Computed values

With r²SCAN, we obtain for Sc₅TiIn₆(001) [No. 71] (13.3 Å film) a magnetic moment per atom of 0.24 μ_B/atom.

With HSE, we obtain for a (010) slab of Pb₃Sn₂Se₅ (about 9 Å thick ({100} on the underlying cubic axes), with Zn for the outermost Sn) a calculated minimum direct energy gap of 0.730 eV.

Calculations on selenium incorporated on the chlorine sublattice in SnClI [No. 62] (1 in 8) with LDA (remark: doubtful) yield a net spin magnetization integrated over the cell of 0.257 μ_B and a highest spin moment of any atom of 0.039 μ_B.

Calculations on a neutral phosphorus vacancy (4-fold site) in La₂Ni₄AlP₃ [No. 115] (30-atom cell, from the pure elements) with HSE (remark: doubtful: it includes the strain energy of another functional's geometry) yield an E_f of 3.53 eV.

With LDA, we obtain for a (001) slab of CaIn₂Ir₄Ge₄ (about 13 Å thick (on the ordered crystal's own axes)) a density of electronic states g(E) within roughly 0.2 eV on either side of the Fermi level of 0.431 states/eV per atom.

Calculations on Sc₂AsSb(110) [No. 123] (11.2 Å film) with r²SCAN yield a conduction band minimum below the vacuum level of 4.39 eV.

Calculations on a neutral Pd vacancy in ScPdGa4 [P21/m] (24-atom cell, from the pure elements) with GGA-PBEsol yield an E_f of 1.62 eV.

Calculations on CaCo4Sn6 [I-42m] with r²SCAN yield a mean atomic volume of 18.8 Å^3/atom.

Calculations on Sc₆IrAg₅(010) [No. 65] (14.3 Å film) with HSE yield a calculated band gap Eg of 0.00 eV.

With GGA-PBEsol, we obtain for Li substituting for Mg in MgLa2MnO6 [R-3] (1 in 4) a substitution energy E_sub of 2.55 eV.

With HSE, we obtain for Sc₅Ag₄Zn(101) [No. 123] (13.2 Å film) (remark: doubtful: it includes the strain energy of another functional's geometry) a surface energy γ of 1.46 J m-2.

With HSE, we obtain for magnesium incorporated on the lithium sublattice in KLi₂LuSb₂ [No. 164] (1 in 18) a substitution energy E_sub of 1.27 eV.

Calculations on tantalum incorporated on the titanium sublattice in Ti₂In₃ [No. 83] (1 in 12) with HISS yield a density of electronic states g(E) within roughly 0.4 eV on either side of the Fermi level of 0.369 states/eV per atom.

With r²SCAN, we obtain for a neutral oxygen vacancy in IrCoPbO₆ [No. 149] (27-atom cell, from the pure elements) an E_f of 2.14 eV.

Calculations on LaCu3 [P63/mmc] with r²SCAN yield a calculated band gap Eg of 0.00 eV.

With r²SCAN, we obtain for the (100) surface of Pt5Ag [Cmmm] (7.9 Å film) a mean NN distance of 2.719 Å, a geometric slab thickness excluding atomic radii of 6.550 Å and a separation of the closest pair of atoms of 2.679 Å.

With GGA-PBEsol, we obtain for a neutral scandium vacancy in LaSc₂Ga₂ [No. 139] (25-atom cell) a density of electronic states g(E) within roughly 0.4 eV on either side of the Fermi level of 1.070 states/eV per atom.

With r2SCAN+D3(BJ)-ATM, we obtain for MgYPd(10-10) [No. 189] (6.4 Å film) a density of electronic states g(E) within roughly 0.2 eV on either side of the Fermi level of 0.779 states/eV per atom.

With rVV10, we obtain for As substituting for Se (site 3 of 4) in Ga8Te3Se4S [P1] (1 in 8) a calculated largest energy gap near the Fermi level of 0.211 eV.

Calculations on a neutral palladium vacancy (12-fold site) in Pd₅SnSe [No. 123] (28-atom cell) with HISS yield a density of electronic states g(E) within roughly 0.4 eV on either side of the Fermi level of 0.439 states/eV per atom.

With PBEsol+D3(BJ), we obtain for the (010) surface of AgCdInSe3 [Cm] (8.5 Å film) a conduction band minimum below the vacuum level of 4.44 eV.

Calculations on a neutral yttrium vacancy in SrCa₂YPt [No. 123] (30-atom cell, from the pure elements) with r²SCAN yield an E_f of 1.64 eV.

With HSEsol, we obtain for a (111) slab of SrTl₃ (about 8 Å thick, with Ba for the outermost Sr) (remark: doubtful: the k-mesh, or the interpolation on it, may be too coarse) a density of electronic states g(E) within roughly 0.2 eV on either side of the Fermi level of 0.547 states/eV per atom.

Calculations on beryllium incorporated on the aluminum sublattice (site 2 of 2) in D022 NbAl₃ (1 in 27) with HSE yield a density of electronic states g(E) within roughly 0.4 eV on either side of the Fermi level of 0.173 states/eV per atom.